First-principles data

Ag<sub>4</sub>Au<sub>2</sub>Sr<sub>3</sub> (C2/m) by DFT (r2SCAN) → σ<sub>abs</sub>/V for a small spherical nanoparticle in water at λ = 400–700 nm 30 μm²/μm³, σ<sub>abs</sub>/V for a small spherical nanoparticle in water at λ = 700–1350 nm 11 μm²/μm³